Simulation summary

Crystal & Space group & Functional & Result & measured \\
\hline
NaTlF$_{4}$ & P4/mmm & DFT (r2SCAN) & ρ$_{calc}$ 6.52 g cm⁻³; energy above the convex hull of competing phases -22 meV/atom; atomization energy per atom 3.47 eV atom⁻¹ & - \\
SrOsSi & P4/nmm & DFT-PBE & ρ$_{calc}$ 6.90 g cm⁻³; energy above the convex hull of competing phases -79 meV/atom; atomization energy per atom 5.25 eV atom⁻¹; N(E$_{F}$) 0.44 per eV per atom & - \\
Tl$_{2}$Mg$_{2}$Te$_{3}$ & R-3m & r2SCAN+rVV10 & ρ$_{calc}$ 6.59 g cm⁻³; atomization energy per atom 2.94 eV atom⁻¹; N(E$_{F}$) 0.035 per eV per atom & - \\
MgZnCl$_{4}$ & I-4 & DFT (r2SCAN) & ρ$_{calc}$ 2.35 g cm⁻³; energy above the convex hull of competing phases 53 meV/atom; atomization energy per atom 3.11 eV atom⁻¹ & - \\
Sc$_{2}$Ni$_{2}$Cl & P6$_{3}$/mmc & DFT (r2SCAN) & ρ$_{calc}$ 4.40 g cm⁻³; energy above the convex hull of competing phases 209 meV/atom; atomization energy per atom 4.54 eV atom⁻¹; N(E$_{F}$) 1.05 per eV per atom & - \\
CdZnSiO$_{4}$ & I2$_{1}$2$_{1}$2$_{1}$ & DFT-PBEsol & ρ$_{calc}$ 5.15 g cm⁻³ & - \\
SrLuPt2 & Pm-3m & DFT (r2SCAN) & ρ$_{calc}$ 12.26 g cm⁻³; energy above the convex hull of competing phases 69 meV/atom; atomization energy per atom 5.44 eV atom⁻¹; N(E$_{F}$) 0.44 per eV per atom & - \\
Pt$_{2}$In$_{3}$ & P-3m1 & r2SCAN+rVV10 & ρ$_{calc}$ 12.29 g cm⁻³; energy above the convex hull of competing phases 0 meV/atom; atomization energy per atom 4.63 eV atom⁻¹; N(E$_{F}$) 0.20 per eV per atom & - \\
ScMn$_{4}$Al$_{8}$ & I4/mmm & DFT (r2SCAN) & ρ$_{calc}$ 4.10 g cm⁻³; energy above the convex hull of competing phases 14 meV/atom; atomization energy per atom 3.86 eV atom⁻¹; N(E$_{F}$) 0.28 per eV per atom & - \\
CsKMg$_{2}$F$_{6}$ & P4/mmm & DFT (r2SCAN) & ρ$_{calc}$ 4.08 g cm⁻³; energy above the convex hull of competing phases 32 meV/atom; atomization energy per atom 4.53 eV atom⁻¹ & - \\
Ba$_{2}$CdAs$_{2}$ & P-4m2 & DFT-PBE & ρ$_{calc}$ 5.40 g cm⁻³; energy above the convex hull of competing phases 148 meV/atom; atomization energy per atom 2.92 eV atom⁻¹; N(E$_{F}$) 0.06 per eV per atom & - \\
Cs6PdS2 & P-31m & r2SCAN+rVV10 & ρ$_{calc}$ 4.00 g cm⁻³; energy above the convex hull of competing phases 131 meV/atom; atomization energy per atom 2.42 eV atom⁻¹ & - \\
NbP2 & C2/m & DFT (r2SCAN) & ρ$_{calc}$ 5.33 g cm⁻³; energy above the convex hull of competing phases -26 meV/atom; atomization energy per atom 5.17 eV atom⁻¹; N(E$_{F}$) 0.04 per eV per atom & density 5.392 g/cm³ (X-ray) \\
cubic perovskite LiBaF$_{3}$ & - & r2SCAN+rVV10 & ρ$_{calc}$ 5.38 g cm⁻³; energy above the convex hull of competing phases -38 meV/atom; atomization energy per atom 5.15 eV atom⁻¹ & density 5.237 g/cm³ (single crystal, 293 K, X-ray density) \\
Ba$_{3}$Al$_{3}$Si & Imm2 & DFT (r2SCAN) & ρ$_{calc}$ 3.69 g cm⁻³; energy above the convex hull of competing phases 46 meV/atom; atomization energy per atom 3.41 eV atom⁻¹; N(E$_{F}$) 0.40 per eV per atom & - \\
LiZn2GaO4 & I-42m & DFT (r2SCAN) & ρ$_{calc}$ 5.00 g cm⁻³; energy above the convex hull of competing phases 13 meV/atom; atomization energy per atom 4.25 eV atom⁻¹ & - \\
BaZnBiSb & I4/mmm & r2SCAN+rVV10 & ρ$_{calc}$ 7.20 g cm⁻³; energy above the convex hull of competing phases 1 meV/atom; atomization energy per atom 3.03 eV atom⁻¹; N(E$_{F}$) 0.14 per eV per atom & - \\
KBaSb & P6$_{3}$/mmc & r2SCAN+rVV10 & ρ$_{calc}$ 4.32 g cm⁻³; energy above the convex hull of competing phases -62 meV/atom; atomization energy per atom 3.01 eV atom⁻¹ & - \\
BaIr$_{2}$B$_{2}$ & I4/mmm & DFT-PBE & ρ$_{calc}$ 10.07 g cm⁻³; energy above the convex hull of competing phases -38 meV/atom; atomization energy per atom 6.32 eV atom⁻¹; N(E$_{F}$) 0.25 per eV per atom & - \\
OsIr & Pmma & DFT (r2SCAN) & ρ$_{calc}$ 22.52 g cm⁻³; atomization energy per atom 7.60 eV atom⁻¹; N(E$_{F}$) 0.77 per eV per atom & - \\
YMgI$_{5}$ & I4/m & r2SCAN+rVV10 & ρ$_{calc}$ 4.44 g cm⁻³; energy above the convex hull of competing phases 95 meV/atom; atomization energy per atom 3.27 eV atom⁻¹ & - \\
ZrRhP & Pnma & DFT (r2SCAN) & ρ$_{calc}$ 8.15 g cm⁻³; energy above the convex hull of competing phases -187 meV/atom; atomization energy per atom 6.23 eV atom⁻¹; N(E$_{F}$) 0.08 per eV per atom & - \\
orthorhombic Rb$_{2}$MoO$_{4}$ & Pnma & DFT (r2SCAN) & ρ$_{calc}$ 3.84 g cm⁻³; atomization energy per atom 4.91 eV atom⁻¹ & density 3.831 g/cm³ (II, orthorhombic, Pmcn setting, X-ray powder diffraction) \\
perovskite CsCaH$_{3}$ & Pm-3m & DFT (r2SCAN) & ρ$_{calc}$ 3.00 g cm⁻³; atomization energy per atom 2.46 eV atom⁻¹ & - \\